Compound	Space group	Case	Functional	Remark	Result
ZrHfO<sub>4</sub>	Pc, No. 7	nitrogen-for-oxygen substitution (NO), on the O site with 2 Hf + 1 Zr neighbours at a mean 2.11 Å, net spin 1 μB at charge 0 and 0 μB at charge -1, in a metastable form at charge -1	r2SCAN	one charge is never the lowest (negative U); the host also self-traps holes; such energies were too low in their lab check	vertical emission energy for radiative hole capture at charge state -1 0.45 eV; vertical absorption energy for exciting a valence band electron to the defect at charge 0 2.68 eV
4H-SiC	P63mc	Al on C's site, on the hexagonal site of C, net spin 2 μB at charge +1 and 1 μB at charge 0	r2SCAN	the same atoms are lower as another defect; the spin is unsure; such energies were too low in their lab check	vertical transition energy for radiative electron capture, initial charge state +1 1.25 eV; vertical absorption energy for exciting an electron from the defect at charge 0 to the conduction band 1.95 eV; vertical emission energy for radiative hole capture at charge state 0 0.66 eV; vertical absorption energy for exciting a valence band electron to the defect at charge +1 1.35 eV